- outdiffusion of boron at the NiAl(100) surface with Al termination, 1.5 B atoms/nm², from its most stable site up to 2.15 Å deep to that on the surface: BEEF-vdW on rescaled rev-vdW-DF2 geometries (remark: not checked against measurements; a host atom moved far off its site; metastable, as a structure with a displaced host atom lies lower; the saddle leads to a state with a displaced host atom) overall barrier height excluding zero-point energy 0.35 eV
- amorphous SiO2 with 4.1 OH/nm², reaction O-H* + SiMe2(NMe2)2 → O-SiMe2(NMe2)* + HNMe2 (first ligand exchange), 1.45 nm² cell: HSE06-D3(BJ)//r²SCAN+rVV10 (remark: r2SCAN+rVV10 missed its lab check on barriers; a higher saddle may lie on the way; one patch of a glass that a learned potential made; other bonds change too; the path ends above the lowest product, and the step's own rise may be far lower; the saddle covers only a later part of the step) max(Ej − Ei) over all states i and later states j of the reaction path, including the desorbed state 0.80 eV
- (110)-oriented silicon in which every top surface atom carries one H atom, etch step (*Si)(*SiH)2Si• + Cl2(g) → (*Si)(*SiH)2SiCl + Cl(g) (the dangling bond taking Cl from Cl2), 1.25 nm² cell: RPBE//r²SCAN+rVV10 (remark: r2SCAN+rVV10 missed its lab check on barriers; no saddle was found; other bonds change too; semilocal DFT tends to lower or remove radicals' barriers; the barrier from the intact adsorbed state is unknown) max(E_later − E_earlier) over all pairs of states on the reaction pathway, desorption included 1.47 eV
- amorphous InGaZnO4 with 6.9 OH/nm², reaction O-Zr(C5H5)(NMe2)2* + H2O → O-Zr(C5H5)(NMe2)(OH)* + HNMe2 (co-reactant's ligand exchange; following O-H* + ZrCp(NMe2)3 → O-Zr(C5H5)(NMe2)2* + HNMe2; the grafted Zr is bonded to two O of the surface), 1.16 nm² cell: r²SCAN+rVV10 (remark: this method missed its lab check on barriers; a higher saddle may lie on the way; a lower path may exist; one patch of a glass that a learned potential made; the path ends above the lowest product, and the step's own rise may be far lower; the saddle may be that of another motion) max(Ej − Ei) over all states i and later states j of the reaction path, including the desorbed state 1.71 eV
- H out-diffusion at the Ru(10-11) surface, the most weakly bound atom of an adsorbed layer of 10.6 H atoms/nm² (7 per cell), with the others left on the surface, from its most stable site up to 2.15 Å deep to that on the surface: r²SCAN+rVV10 on rescaled rev-vdW-DF2 geometries (remark: not checked against measurements; the saddle leads to a state with another adatom moved) overall barrier height excluding zero-point energy 0.24 eV
- β-Si3N4(0001) surface with 6.0 NH2 groups and 6.0 NH groups per nm², etch step (*N)2(*NH)Sn(NH2) + HF(g) + H2O(g) → (*N)2(*NH)SnF + H2O(g) + NH3(g) (HF replacing NH2, with H2O as the proton's relay; Sn in place of the reacting Si atom), 1.50 nm² cell: HSE06-D3(BJ)//r²SCAN+rVV10 with a CCSD(T) cluster correction (remark: r2SCAN+rVV10 missed its lab check on barriers) max(E_later − E_earlier) over all pairs of states on the reaction pathway, desorption included 0.88 eV
- F-covered monoclinic HfO2(-111), 18.3 F atoms/nm², ligand transfer F* + Al(C2H5)3 → C2H5* + AlF(C2H5)2, which hands C2H5 to a top Hf atom (originally bonded to 5 F and 3 O), 1.31 nm² cell: rev-vdW-DF2//r²SCAN+rVV10 (remark: r2SCAN+rVV10 missed its lab check on barriers; a higher saddle may lie on the way; a more strongly bound state lies off this path; the starting site has a lower form; the surface is metastable, as it has a lower form) largest cumulative energy rise from any state to a later one on the reaction and desorption pathway 1.61 eV
- outward migration of nitrogen at the Ir(211) stepped surface, the most weakly bound atom of an adsorbed layer of 5.5 N atoms/nm² (4 per cell), with the others left on the surface, from its most stable site 2.15 to 4.3 Å deep to that up to 2.15 Å deep: RPBE on rescaled rev-vdW-DF2 geometries (remark: not checked against measurements) overall barrier height excluding zero-point energy 1.57 eV